{"formula": "bixbyite In2O3", "case": "Ti replacing In paired with C replacing O (Ti_In–C_O), net charge +1, at the In lattice position having 6 O atoms 2.13 to 2.23 Å away", "xc": "r2SCAN", "In QTAIM charge (single atom, 3.0 Å from the defect centre, higher-valued of 2 site types there) [e]": 1.89, "Bader partial charge q on one oxygen atom lying 3.7 Å from the defect center [e]": -1.28, "Bader partial charge q on one indium atom lying 3.7 Å from the defect center [e]": 1.94, "Bader partial charge q on one indium atom lying 3.8 Å from the defect center [e]": 1.93, "average partial charge from Bader analysis of 2 oxygen atoms 3.8 Å away from the defect center [e]": -1.28, "Bader partial charge q on one indium atom lying 3.9 Å from the defect center [e]": 1.89}
{"formula": "zinc-blende InP", "case": "H in an interstitial position paired with S replacing P (H_i–S_P), q = 0", "xc": "r2SCAN", "Bader partial charge q on one indium atom lying 0.6 Å from the defect center [e]": 0.87, "average partial charge from Bader analysis of 3 phosphorus atoms 2.6 Å away from the defect center [e]": -0.81, "average partial charge from Bader analysis of 3 indium atoms 4.1 Å away from the defect center [e]": 0.87, "average partial charge from Bader analysis of 3 indium atoms 4.2 Å away from the defect center [e]": 0.89, "average partial charge from Bader analysis of 4 phosphorus atoms 4.9 Å away from the defect center [e]": -0.81}